Calculated properties

tetragonal CdIn2GeAs4 (001) in I-42m, a half-occupied layer of In termination above 2 As; r2SCAN+rVV10; outward displacement of the outermost In atoms relative to the slab centre: -1.21 Å
monoclinic ZnAl2Se2S2 (001) in C2, a half-occupied layer of AlSe2 termination above ZnAlS2; DFT (r2SCAN); outward displacement of the outermost Al atoms relative to the slab centre: -0.41 Å
BaMn2Bi2 in I4/mmm, (103) surface, ending in Mn over Bi; r2SCAN+rVV10; outward displacement of the outermost Mn atoms relative to the slab centre: -0.36 Å
orthorhombic Na2ZnS2 (101) in Ibam, Na termination above S; DFT (r2SCAN); outward displacement of the outermost Na atoms relative to the slab centre: -0.27 Å
tetragonal Ta5Se2 (001) in I4/mmm, Se termination above Ta; r2SCAN+rVV10; outward displacement of the outermost Se atoms relative to the slab centre: 0.01 Å
MnAu2 in I4/mmm, (101) surface, ending in Au over Mn; DFT (r2SCAN); outward displacement of the outermost Au atoms relative to the slab centre: -0.06 Å
Ba2MnTaO6 in I4/mmm, (101) surface, ending in half a plane of Mn over BaO2; r2SCAN+U; outward displacement of the outermost Mn atoms relative to the slab centre: -0.59 Å
triclinic TmWO4Cl (111) in P-1, Tm termination above O; DFT (r2SCAN); outward displacement of the outermost Tm atoms relative to the slab centre: -0.47 Å
tetragonal PrMn2Si2 (001) in I4/mmm, a half-occupied layer of Pr termination above Si; DFT (r2SCAN); outward displacement of the outermost Pr atoms relative to the slab centre: -0.21 Å
monoclinic Sc2Ti2N3 (20-1) in C2/m, Sc termination above N; DFT (r2SCAN); outward displacement of the outermost Sc atoms relative to the slab centre: -0.19 Å
tetragonal ZrAu2 (110) in I4/mmm, ZrAu2 termination above ZrAu2; DFT (r2SCAN); outward displacement of the outermost Zr atoms relative to the slab centre: -0.01 Å; outward displacement of the outermost Au atoms relative to the slab centre: 0.01 Å
fluorite-type cobalt disilicide (110), CoSi2 termination above CoSi2; DFT (r2SCAN); outward displacement of the outermost Si atoms relative to the slab centre: -0.07 Å; outward displacement of the outermost Co atoms relative to the slab centre: 0.02 Å
orthorhombic La5Rh4 (010) in Pnma, Rh termination above La; DFT (r2SCAN); outward displacement of the outermost Rh atoms relative to the slab centre: -0.50 Å
trigonal Mg2Rh3Te (11-20) in P-3m1, Mg2Rh3Te termination above Mg2Rh3Te; DFT (r2SCAN); outward displacement of the outermost Mg atoms relative to the slab centre: 0.11 Å; outward displacement of the outermost Rh atoms relative to the slab centre: -0.23 Å; outward displacement of the outermost Te atoms relative to the slab centre: 0.19 Å
monoclinic LaSiP3 (102) in P2_1/c, La termination above P; DFT (r2SCAN); outward displacement of the outermost La atoms relative to the slab centre: -0.17 Å
cubic LiRhIn2 (110) in Fm-3m, LiRhIn2 termination above LiRhIn2; DFT (r2SCAN); outward displacement of the outermost Li atoms relative to the slab centre: 0.47 Å; outward displacement of the outermost Rh atoms relative to the slab centre: -0.16 Å; outward displacement of the outermost In atoms relative to the slab centre: 0.07 Å
monoclinic KBiP2S6 (10-1) in P2_1, S termination above 2 S; DFT (r2SCAN); outward displacement of the outermost S atoms relative to the slab centre: -0.11 Å
tetragonal zirconia (100), ZrO2 termination above ZrO2; DFT (r2SCAN); outward displacement of the outermost Zr atoms relative to the slab centre: -0.19 Å; outward displacement of the outermost O atoms relative to the slab centre: 0.14 Å
monoclinic yttrium oxytungstate (001), a half-occupied layer of Y termination above 2 O; DFT (r2SCAN); outward displacement of the outermost Y atoms relative to the slab centre: -0.22 Å
orthorhombic VWO4 (110) in Cmmm, a half-occupied layer of V termination above O; DFT (r2SCAN); outward displacement of the outermost V atoms relative to the slab centre: -0.55 Å
tetragonal Y2BiO2 (103) in I4/mmm, O termination above Y2Bi; DFT (r2SCAN); outward displacement of the outermost O atoms relative to the slab centre: 0.02 Å
NiAs-type cobalt(II) selenide (10-11), a half-occupied layer of Co termination above Se; DFT (r2SCAN); outward displacement of the outermost Co atoms relative to the slab centre: -2.32 Å
tetragonal USbTe (001) in P4/nmm, Te termination above U; r2SCAN+rVV10; outward displacement of the outermost Te atoms relative to the slab centre: 0.09 Å
triclinic YPSe3S (011) in P-1, Se (out of YSe) termination above Se, P, Y (out of YSe) and S; r2SCAN+rVV10; outward displacement of the outermost Se atoms relative to the slab centre: -0.63 Å
orthorhombic platinum digermanide (101) in Pnnm, Ge termination above Pt; DFT (r2SCAN); outward displacement of the outermost Ge atoms relative to the slab centre: -0.18 Å
SrIrGe3 in I4mm, (100) surface, ending in SrIrGe3 over SrIrGe3; DFT (r2SCAN); outward displacement of the outermost Sr atoms relative to the slab centre: -0.08 Å; outward displacement of the outermost Ir atoms relative to the slab centre: -0.18 Å
montroydite (HgO) in Pnma, (021) surface, ending in O over 2 Hg; r2SCAN+rVV10; outward displacement of the outermost O atoms relative to the slab centre: -0.13 Å
tetragonal ZnSiSb2 (110) in I-42d, ZnSiSb2 termination above ZnSiSb2; r2SCAN+rVV10; outward displacement of the outermost Zn atoms relative to the slab centre: -0.49 Å; outward displacement of the outermost Si atoms relative to the slab centre: -0.52 Å
Y6TaO12 in R-3, (0001) surface, ending in 3 O over 3 O and 3 Y; DFT (r2SCAN); outward displacement of the outermost O atoms relative to the slab centre: -0.10 Å
orthorhombic CuCdVO4 (111) in Cmcm, a half-occupied layer of Cd termination above O; DFT (r2SCAN); outward displacement of the outermost Cd atoms relative to the slab centre: -0.57 Å
monoclinic BiAs3S6 (10-2) in P2_1/m, Bi termination above S; r2SCAN+rVV10; outward displacement of the outermost Bi atoms relative to the slab centre: -0.11 Å
cubic CaPd3O4 (100) in Pm-3n, a half-occupied layer of CaPd2 termination above PdO4; DFT (r2SCAN); outward displacement of the outermost Ca atoms relative to the slab centre: -0.22 Å; outward displacement of the outermost Pd atoms relative to the slab centre: -0.74 Å